formula, case, functional, effective coordination number of F, mean bond length of F [Å]
nonpolar orthorhombic Pbcn HfO2 co-doped with 12.5% Sc on the cation sublattice and 6.25% F on the anion sublattice, "stress-free, one quasi-random Hf28Sc4O60F4 cell", r2SCAN+rVV10, 2.9, 2.205
polar orthorhombic (Pca21) ZrO2 with N on 1.56% of the anion sites and F on 1.56% of the anion sites, "stress-free, Zr32O62NF cell", r2SCAN+rVV10, 3.0, 2.256
nonpolar orthorhombic Pbcn HfO2 co-doped with 6.25% Al on the cation sublattice and 3.12% F on the anion sublattice, "stress-free, one quasi-random Hf30Al2O62F2 cell", r2SCAN+rVV10, 2.8, 2.193
"Sc,F-codoped polar orthorhombic ZrO2 (Pca2₁) with Sc on 6.25% of cation sites and F on 3.12% of anion sites", "stress-free, one quasi-random Zr30Sc2O62F2 cell", r2SCAN+rVV10, 2.9, 2.219